First-principles data

| compound | space group | method | density-of-states mass of the electrons [mₑ] | electron mass in the lightest direction [mₑ] | electron mass in the heaviest direction [mₑ] | electrons' distance to the next band at their edge [eV] | density-of-states mass of the holes [mₑ] | hole mass in the lightest direction [mₑ] |
|---|---|---|---|---|---|---|---|---|
| In4S4SeZn | R3m | r²SCAN+rVV10 | 0.18 | 0.17 | 0.23 | 1.04 | 1.55 | 0.45 |